interstitial oxygen in low-density amorphous InGaZnO4 (5.24 g/cm³), peroxide site, distances for charge 0: r(In–O_a) = 2.14, 2.15 Å, r(Zn–O_b) = 2.04 Å, r(In–O_b) = 2.28 Å, E_C − E_F = 0, ref. ½O2; HSE06 (relaxed in HSE06) (remark: a learned potential made the glass; not checked against measurements, and a related check on crystals missed; one site in one model); formation energy (charge 0): 0.94 eV; formation energy (charge -1): 0.18 eV
alpha-quartz SiO2 (P3221), Gd on Si's site; DD-RSH-CAM (remark: a charge may not be stable; this method missed its lab check on levels); zero phonon line (electron capture at charge 0): 7.14 eV; relaxation energy (electron capture at charge 0): 1.62 eV; mean phonon energy (electron capture at charge 0): 88 meV; lower bound on the Huang Rhys factor (electron capture at charge 0): 18.4; classical barrier to nonradiative capture (electron capture at charge 0): 4.72 eV; emission peak if radiative (electron capture at charge 0): 5.53 eV